First-principles data

free-standing (111) slab of polar orthorhombic (Pca21) Hf0.5Zr0.5O2 with 5 cation layers, polarized along c, alternating planes of hafnium and zirconium, 4 oxygen per 45 Å² of each face exchanged one-to-one for NH
functional: r2SCAN+rVV10
remark: not checked against measurements
mean bond length of N bound to 4 cations (inside the film): 2.11 Å
mean Bader charge of N bound to 4 cations (inside the film): -1.66 e